DFT results

MoTe<sub>2</sub> [R3m, #160], temperature: 900, bands: hse06, doping: 21 | Boltzmann transport with scattering in proportion to the density of states (r2SCAN's bands fitted to HSE06's, with spin-orbit coupling) | thermopower at 900 K for electron doping of 10²¹ cm⁻³ in the DOS scattering model -56 uV/K | Seebeck coefficient α with DOS-proportional scattering at a p-type doping level of 10²¹ cm⁻³ and 900 K 120 uV/K
MgZn<sub>2</sub>P<sub>2</sub> [P-3m1, #164], temperature: 900, bands: hse06, doping: 21 | Boltzmann transport with scattering in proportion to the density of states (r2SCAN's bands fitted to HSE06's, with spin-orbit coupling) | thermopower at 900 K for electron doping of 10²¹ cm⁻³ in the DOS scattering model -57 uV/K | Seebeck coefficient α with DOS-proportional scattering at a p-type doping level of 10²¹ cm⁻³ and 900 K 80 uV/K